Calculated properties

rev-vdW-DF2 predicts that TaWSe4 (P-6m2) has a calculated E_g of 0.00 eV.
MACE-MPA-0 (machine-learned potential) predicts that CoNiCu2 (P2/m) (1 + 1 superlattice) has a ΔH_f of 0.05 eV per atom.
PBE predicts that tetragonal In4P2SbAs (P-4m2) (1:1 superlattice) has an average volume per atom of 29.6 Å^3/atom.
BLYP predicts that monoclinic Na2Sb2S3Te (Cm) (remark: doubtful: it includes the strain energy of another functional's geometry) has a ΔH_f of -0.59 eV per atom.
LDA gives monoclinic Co2AuZn (C2/m) an average volume per atom of 12.4 Å^3/atom.
PBEsol+D3(BJ) gives trigonal MgSn2I3Br3 (P-31m) (2:2 superlattice) a conduction-band effective mass of 0.28 m0.
LDA gives a sheet of SnSiCS (two layers, parallel, Sn over Sn) (remark: doubtful) an electron affinity χ of 3.61 eV.
PET-MAD-S 1.6 (machine-learned potential) gives GaSb a B_0 of 49 GPa. In the lab, it shows a bulk modulus of 57.92 GPa.
HSE06@PBE predicts that a 2D slab of BiSbSeTe2 (parallel-stacked bilayer, Te on top of Bi) (remark: doubtful) has an ionization potential of 5.58 eV.
PET-MAD-S 1.6 (machine-learned potential) predicts that orthorhombic TaGeSi (Fdd2) has a ΔH_f of -0.31 eV per atom.
SevenNet-0 (machine-learned potential) gives rhombohedral BiScO3 (R3c) a ΔH_f of -2.42 eV per atom.
PBE predicts that a 2D slab of PtSSe (bilayer, 0° twist, Se atop Se) has a calculated E_g of 0.33 eV.